Simulation summary

Compound & Symmetry & Theory & Result \\
\hline
TiCeGe & No. 129 & DFT (r2SCAN) & magnetisation μ0M 0.43 T; degree of spin polarisation at the Fermi energy 29 % \\
U(BH4)3 & Fm-3c & DFT (r2SCAN) & magnetisation μ0M 0.19 T \\
Au3Pd4Fe2 & No. 12 & DFT (r2SCAN) & magnetisation μ0M 0.63 T; degree of spin polarisation at the Fermi energy -55 % \\
Al2AuIr2CoTi2 & No. 115 & DFT (r2SCAN) & magnetisation μ0M 0.20 T; degree of spin polarisation at the Fermi energy 38 % \\
Fe3Rh4In & P4/mmm & DFT (r2SCAN) & magnetisation μ0M 1.38 T; degree of spin polarisation at the Fermi energy -63 % \\
Al6Sr3Ba2 & No. 187 & DFT (r2SCAN) & magnetisation μ0M 0.006 T; degree of spin polarisation at the Fermi energy -12 % \\
Eu4N2HBr & No. 166 & DFT (r2SCAN) & magnetisation μ0M 2.06 T; degree of spin polarisation at the Fermi energy 100 % \\
EuLa2Ge2S8 & No. 9 & r²SCAN+rVV10 & magnetisation μ0M 0.26 T \\
CrO3H3 & No. 148 & r²SCAN+U & magnetisation μ0M 0.67 T \\
Pd2MnTe6 & No. 12 & r²SCAN+rVV10 & magnetisation μ0M 0.17 T; degree of spin polarisation at the Fermi energy 44 % \\
Nb2Cs3OCl10 & No. 139 & r²SCAN+rVV10 & magnetisation μ0M 0.024 T \\
Au3PtZr4 & No. 8 & DFT (r2SCAN) & magnetisation μ0M 0.030 T; degree of spin polarisation at the Fermi energy 10 % \\
Rh5Co4 & No. 139 & DFT (r2SCAN) & magnetisation μ0M 1.25 T; degree of spin polarisation at the Fermi energy -49 % \\
EuCsS2 & No. 194 & r²SCAN+rVV10 & magnetisation μ0M 0.58 T; degree of spin polarisation at the Fermi energy 100 % \\
Cu2Co15La2 & No. 166 & DFT (r2SCAN) & magnetisation μ0M 1.16 T; degree of spin polarisation at the Fermi energy -56 % \\
PtIrNiHf & No. 47 & DFT (r2SCAN) & magnetisation μ0M 0.13 T; degree of spin polarisation at the Fermi energy -59 % \\
YMnGa2 & Cmcm & DFT (r2SCAN) & magnetisation μ0M 0.53 T; degree of spin polarisation at the Fermi energy -48 % \\
RhLa2CaO6 & No. 14 & DFT (r2SCAN) & magnetisation μ0M 0.085 T \\
Sr5Ca4 & I4/mmm & DFT (r2SCAN) & magnetisation μ0M 0.022 T; degree of spin polarisation at the Fermi energy -12 % \\
PaCe2Tl3S6 & No. 12 & r²SCAN+rVV10 & magnetisation μ0M 0.14 T; degree of spin polarisation at the Fermi energy 100 % \\
InRu4Nb3 & No. 166 & DFT (r2SCAN) & magnetisation μ0M 0.090 T; degree of spin polarisation at the Fermi energy 54 % \\
CsVMoF6 & Imma & r²SCAN+U & magnetisation μ0M 0.45 T \\
K4CuMg3F12 & I4/mmm & r²SCAN+U & magnetisation μ0M 0.046 T \\
HfTi2Fe9 & R-3m & DFT (r2SCAN) & magnetisation μ0M 1.28 T; degree of spin polarisation at the Fermi energy -8 % \\
CuCr2PuO8 & Cmmm & r²SCAN+U & magnetisation μ0M 0.45 T; degree of spin polarisation at the Fermi energy 100 % \\
PtSr2Ba6 & No. 225 & DFT (r2SCAN) & magnetisation μ0M 0.018 T; degree of spin polarisation at the Fermi energy -11 % \\
Ti3CoTe6 & No. 148 & DFT (r2SCAN) & magnetisation μ0M 0.043 T; degree of spin polarisation at the Fermi energy 62 % \\
Hf2VAl & P4/mmm & DFT (r2SCAN) & magnetisation μ0M 0.29 T; degree of spin polarisation at the Fermi energy -67 % \\
Zn12Au6Mn & No. 148 & DFT (r2SCAN) & magnetisation μ0M 0.15 T; degree of spin polarisation at the Fermi energy 2 % \\
ZnCa2Si2 & No. 12 & DFT (r2SCAN) & magnetisation μ0M 0.028 T; degree of spin polarisation at the Fermi energy 58 % \\
PdNi9Fe2 & No. 123 & DFT (r2SCAN) & magnetisation μ0M 1.13 T; degree of spin polarisation at the Fermi energy -60 % \\
Os3Sc13Br16 & No. 58 & r²SCAN+rVV10 & magnetisation μ0M 0.013 T; degree of spin polarisation at the Fermi energy -100 % \\